DFT results

We ran B3LYP-D4/C-PCM on the intermediate in the aqueous cleavage of the Zn-O bond of Zn(OH)(H2O)2-OIn(OH)2(H2O) (a cluster model of an oxide of In, Ga, Zn or Sn, such as IGZO or ITO) by HF with H3O⁺ (3 further explicit waters, etchant at 1 mol/L, its parts already together, a path on which the metal first binds the new group; at this point: with the bond whole and a new group other than water on the metal) and found that its Zn-O distance (bond to the leaving group) is 1.979 Å, its Zn-F distance (new bond) is 1.878 Å and its angle between the new bond and the bond to the leaving group is 123 degrees.
We ran ωB97X-D3(BJ) on the gas-phase protolysis Zn(CH3)2 + HCOOH → Zn(HCOO)(CH3) + CH4 and found that its Zn-O distance (new bond in the first product) is 2.07 Å, its Zn-O Mayer bond order (new bond in the first product) is 0.88, its Hirshfeld charge on the Zn in the first product is 0.56 e, its H-C distance (new bond in the second product) is 1.10 Å and its H-C Mayer bond order (new bond in the second product) is 1.00.
We ran B3LYP-D4/C-PCM on the first transition state in the aqueous cleavage of the Zn-O bond of Zn(OH)(H2O)2-OZn(OH)(H2O)2 (a cluster model of an oxide of In, Ga, Zn or Sn, such as IGZO or ITO) by H2O2 (keeping its O-O bond) (3 further explicit waters, etchant at 1 mol/L, a path on which the metal first binds the new group; at this point: Zn-O forms and 2 H transfers) and found that its Zn-O distance (bond to the leaving group) is 2.009 Å, its magnitude of the imaginary frequency is 745 cm-1, its Zn-O distance (forming bond) is 2.213 Å and its angle between the forming bond and the bond to the leaving group is 94 degrees.
We ran r²SCAN on the Zn_Cu + O_i defect complex in Cu (copper) [Fm-3m, no. 225] (periodic simulation cell of 108 sites) and found that its Zn-O distance (in the most stable configuration found) is 1.98 Å.
We ran B3LYP-D4/C-PCM on the third transition state in the aqueous cleavage of the Zn-O bond of Zn(OH)(H2O)2-OZn(OH)(H2O)2 (a cluster model of an oxide of In, Ga, Zn or Sn, such as IGZO or ITO) by H2PO4⁻ (3 further explicit waters, etchant at 1 mol/L, a path on which the metal first binds the new group; at this point: Zn-O breaks) and found that its Zn-O distance (bond to the leaving group) is 2.761 Å and its magnitude of the imaginary frequency is 90 cm-1.
We ran B3LYP-D4/C-PCM on the first transition state in the aqueous cleavage of the Zn-O bond of Zn(OH)(H2O)2-OZn(OH)(H2O)2 (a cluster model of an oxide of In, Ga, Zn or Sn, such as IGZO or ITO) by Cl⁻ (3 further explicit waters, etchant at 1 mol/L, a path on which the metal first binds the new group; at this point: Zn-Cl forms) and found that its Zn-O distance (bond to the leaving group) is 1.991 Å, its magnitude of the imaginary frequency is 46 cm-1, its Zn-Cl distance (forming bond) is 3.030 Å and its angle between the forming bond and the bond to the leaving group is 81 degrees.
We ran B3LYP-D4/C-PCM on the third transition state in the aqueous cleavage of the Zn-O bond of Zn(OH)(H2O)2-OSn(OH)3 (a cluster model of an oxide of In, Ga, Zn or Sn, such as IGZO or ITO) by HF2⁻ (3 further explicit waters, etchant at 1 mol/L, a path on which the metal first binds the new group; at this point: Zn-O breaks) and found that its Zn-O distance (bond to the leaving group) is 3.092 Å and its magnitude of the imaginary frequency is 44 cm-1.
When the intermediate in the aqueous cleavage of the Zn-O bond of Zn(OH)(H2O)2-OZn(OH)(H2O)2 (a cluster model of an oxide of In, Ga, Zn or Sn, such as IGZO or ITO) by H2O2 (keeping its O-O bond) (3 further explicit waters, etchant at 1 mol/L, a path on which the metal first binds the new group; at this point: with the bond whole and a new group other than water on the metal) is calculated with B3LYP-D4/C-PCM, the Zn-O distance (bond to the leaving group) is 2.018 Å.
We ran B3LYP-D4/C-PCM on the first transition state in the aqueous cleavage of the Zn-O bond of Zn(OH)(H2O)2-OIn(OH)2(H2O) (a cluster model of an oxide of In, Ga, Zn or Sn, such as IGZO or ITO) by HF2⁻ (3 further explicit waters, etchant at 1 mol/L, a path on which the metal first binds the new group; at this point: Zn-F forms) and found that its Zn-O distance (bond to the leaving group) is 2.045 Å, its magnitude of the imaginary frequency is 101 cm-1, its Zn-F distance (forming bond) is 2.553 Å and its angle between the forming bond and the bond to the leaving group is 69 degrees.
We ran ωB97X-D3(BJ) on the transition state of the gas-phase ligand exchange Cu(acac)2 + Zn(C2H5)2 → Cu(C2H5)(acac) + Zn(C2H5)(acac) (doublet path; acac: acetylacetonate) and found that its Zn-O distance (forming bond) is 2.25 Å and its Zn-O Mayer bond order (forming bond) is 0.12.
We ran B3LYP-D4/C-PCM on the intermediate in the aqueous cleavage of the Zn-O bond of Zn(OH)(H2O)2-OZn(OH)(H2O)2 (a cluster model of an oxide of In, Ga, Zn or Sn, such as IGZO or ITO) by HO2⁻ (keeping its O-O bond) (3 further explicit waters, etchant at 1 mol/L, a path on which the metal first binds the new group; at this point: with the bond whole and a new group other than water on the metal) and found that its Zn-O distance (bond to the leaving group) is 2.009 Å.
We ran ωB97X-D3(BJ) on gaseous Zn(OSiH3)⁺ (singlet, cation of: (siloxo)zinc) (remark: the ion is at best metastable) and found that its Zn-O distance is 1.730 Å.
When gaseous Zn(OSiMe3)⁺ (singlet, rearranged, cation of: (trimethylsiloxo)zinc) is calculated with ωB97X-D3(BJ), the Zn-O distance is 1.835 Å.
When gaseous Zn(hfac)2 (hfac: hexafluoroacetylacetonato) is calculated with PBE0-D3(BJ), the Zn-O distance (centre to ligand) is 1.941 Å, the intrinsic atomic orbital charge on the central Zn is 1.55 e and the Bader charge on the central Zn is 1.41 e.
When gaseous Zn(OH) (name: hydroxozinc) is calculated with ωB97X-D3(BJ), the Zn-O distance is 1.822 Å.
We ran ωB97X-D3(BJ) on the gas-phase reaction Pt(acac)2 + Zn(C2H5)2 → Pt(C2H5)(acac) + Zn(C2H5)(acac) (acac: acetylacetonate) and found that its Zn-O distance (new bond in the second product) is 1.95 Å, its Zn-O Mayer bond order (new bond in the second product) is 1.01 and its Hirshfeld charge on the Zn in the second product is 0.51 e.
When the transition state in the aqueous cleavage of the Zn-O bond of Zn(OH)(H2O)2-OIn(OH)2(H2O) (a cluster model of an oxide of In, Ga, Zn or Sn, such as IGZO or ITO) by acid hydrolysis with H3O⁺ (3 further explicit waters, etchant at 1 mol/L, hydrolysis; at this point: Zn-O breaks) is calculated with B3LYP-D4/C-PCM, the Zn-O distance (bond to the leaving group) is 2.782 Å and the magnitude of the imaginary frequency is 95 cm-1.
When the transition state in the aqueous cleavage of the Zn-O bond of Zn(OH)(H2O)2-OIn(OH)2(H2O) (a cluster model of an oxide of In, Ga, Zn or Sn, such as IGZO or ITO) by OH⁻ (3 further explicit waters, etchant at 1 mol/L, hydrolysis; at this point: Zn-O breaks) is calculated with B3LYP-D4/C-PCM, the Zn-O distance (bond to the leaving group) is 2.562 Å and the magnitude of the imaginary frequency is 114 cm-1.
We ran ωB97X-D3(BJ) on gaseous Zn(OH)⁺ (singlet, cation of: hydroxozinc) and found that its Zn-O distance is 1.751 Å.
We ran ωB97X-D3(BJ) on the reactant complex of the gas-phase ligand exchange Al(CH3CH(CH3)O)(CH3)2 + Zn(C2H5)2 → Al(C2H5)(CH3)2 + Zn(CH3CH(CH3)O)(C2H5) (spin-zero state) and found that its Zn-O distance (bond that the reaction forms) is 2.28 Å and its Zn-O Mayer bond order (bond that the reaction forms) is 0.16.